First-principles data

Calculations on GaAs (F-43m) with Se on 1.56% of the As sites (3.4×10²⁰ cm⁻³) (periodic array of neutral dopants, at the undoped r2SCAN lattice, no spin-orbit coupling) with r2SCAN (remark: not checked against measurements; the sampled k-points may miss some valleys) yield an electron Fermi energy referenced to the conduction band edge of 0.648 eV.